First-principles data

| Compound | Space group | Case | Functional | Remark | Average DOS within approximately ±0.2 eV of the Fermi level [states/eV per atom] |
|---|---|---|---|---|---|
| orthorhombic Sn1 Ti3 (010) | Cmcm, no. 63 | 5.2-Å-thick slab | rev-vdW-DF2 | - | 1.910 |
| tetragonal Ag1 Au1 In1 (110) | I4mm, no. 107 | 9.0-Å-thick slab | HISS | doubtful | 0.212 |
| hexagonal Ag1 C2 Ga1 V4 (112̄0) | P6̄m2, no. 187 | 4.3-Å-thick slab | HSE12 | - | 0.391 |
| trigonal Au1 Co2 Cu3 Sn6 (112̄0) | P312, no. 149 | 3.5-Å-thick slab | DFT (PBEsol) | - | 0.806 |
| hexagonal Hf3 In3 Pd2 (101̄0) | P6̄2m, no. 189 | 12.9-Å-thick slab | DFT (PBEsol) | - | 0.765 |
| marcasite-type NiSe₂ (100) | - | 7.3-Å-thick slab | DFT (r2SCAN) | - | 0.816 |
| CaLa2Zn | P4mm | (110) surface, 12.9 Å film | hybrid DFT (HSE06) | - | 0.881 |
| AuAg | P-6m2 | (11-20) surface, 7.1 Å film | WC | doubtful | 0.382 |
| hexagonal C2 Ga1 Se1 Ti4 | P6̄m2, no. 187 | - | DFT (r2SCAN) | - | 0.259 |
| hexagonal Au4 Ba1 La1 (112̄0) | P6/mmm, no. 191 | 4.8-Å-thick slab | SOGGA | doubtful | 0.427 |
| tetragonal Ni1 Y2 Zn1 (110) | P4/mmm, no. 123 | 4.8-Å-thick slab | HISS | - | 0.532 |
| SrMgAg | Pnma | (001) surface, 8.8 Å film | DFT (r2SCAN) | doubtful | 0.688 |